Simulation summary

r2SCAN run on CoWNb in Fddd finished: DOS at EF with SOC = 1.01 per eV per atom, E_coh with spin-orbit coupling = 6.17 eV per atom
r2SCAN run on BaPt2GeSb in P21/m finished: DOS at EF with SOC = 0.43 per eV per atom
r2SCAN run on Au₂V₃ in I4/mmm finished: DOS at EF with SOC = 0.68 per eV per atom
r2SCAN run on MgHf2Pt3 in Imma finished: DOS at EF with SOC = 0.55 per eV per atom, E_coh with spin-orbit coupling = 5.89 eV per atom